First-principles data

PBE predicts that orthorhombic CNTi4 (space group Cmmm) has an average DOS within approximately ±0.4 eV of the Fermi level of 0.567 states/eV per atom.
PBEsol predicts that a substitutional Al impurity at the Ge site in tetragonal Ge2N4Si (space group I-42d) (1 in 8) has a M_tot per cell of 0.999 Bohr magnetons and a largest local magnetic moment (spin contribution) of 0.063 Bohr magnetons.